Computed values

In3GaN2As2 (space group Cm, No. 8), neutral point defect In_Ga, 48 atoms per supercell, pure elements as reference by HSE06 (remark: doubtful: it includes the strain energy of another functional's geometry) => defect formation enthalpy ΔH_f 0.6 eV
tin(IV) sulfide (space group R-3m, No. 166), point defect Y_Sn (site 1 of 2), substituted fraction x = 1/12 by r2SCAN+rVV10 (remark: doubtful: the moment doesn't fit the electron count, so bands are partly filled on this k-mesh) => total spin magnetic moment of the cell 0.527 μB, largest atomic spin magnetic moment 0.052 μB
Mg5Pt3 (space group I4/mcm, No. 140) by PET-OMat-S (machine-learned potential) => mean atomic volume 18 Å3/atom
YCuSb2 (space group P4/nmm) by r2SCAN => electronic density of states near the Fermi level (within about 0.2 eV) 0.293 states/eV per atom
RhSbSe4 (space group C2/m, No. 12) by rVV10 => lowest zone-centre optic mode frequency (negative when imaginary) 84.19 1/cm
VPt2Ni (space group F222) by MACE-MPA-0 (machine-learned potential) => mean atomic volume 14 Å3/atom
MnSn2O2Cl2 (space group C2/m) by PBEsol+DMFT (remark: not the ground state) => largest persistent d-electron local moment in the paramagnet 4.834 μB, highest instantaneous on-site magnetic moment of the d electrons 4.851 μB
MgHf2Zr (space group P4mm, No. 99), point defect Zn_Mg, substituted fraction x = 1/9 by r2SCAN (remark: doubtful: the reference from which the result counts may be unsound) => ΔV/V (per-atom volumes) -1.689 %
iron trifluoride (space group I41/amd, No. 141), point defect Pb_Fe, substituted fraction x = 1/8 by HSE06 => energy of substitution 3.2 eV
Hf4Ta4TeSe3 (space group I4mm) by r2SCAN+D3(BJ) => mass per unit volume 12.07 g/cm³, mean distance to the closest neighbouring atom 2.758 Å, cell length a 4.962 Å, cell parameter along the c axis 20.13 Å, average distance from Se to its 5 nearest neighbors 2.722 Å, average distance from Te to its 5 nearest neighbors 2.931 Å
Mg2Pt4Pd2B, (101) film, about 9 Å thick ({111} on the underlying cubic axes), with Hg for the outermost Mg by HSE06 (remark: doubtful) => electronic density of states near the Fermi level (within about 0.2 eV) 0.310 states/eV per atom
HfZrCSi (space group P4/mmm, No. 123) by HSE06 => electronic density of states near the Fermi level (within about 0.2 eV) 0.120 states/eV per atom
MgSc3Ni2 (space group P4/mmm) by HISS => electronic density of states near the Fermi level (within about 0.4 eV) 0.502 states/eV per atom
TiCu5 (space group F-43m, No. 216), neutral point defect Ti_Cu (16-fold site), 24-site supercell by r2SCAN => electronic density of states near the Fermi level (within about 0.4 eV) 0.833 states/eV per atom
In6GaSn2(100) surface (space group C2/m, No. 12), d_slab = 6.2 Å by BEEF-vdW (remark: doubtful) => electronic density of states near the Fermi level (within about 0.2 eV) 0.412 states/eV per atom
Zr2Sn(101) surface (space group I4/mmm, No. 139), d_slab = 13.8 Å by PBEsol => electronic density of states near the Fermi level (within about 0.2 eV) 0.957 states/eV per atom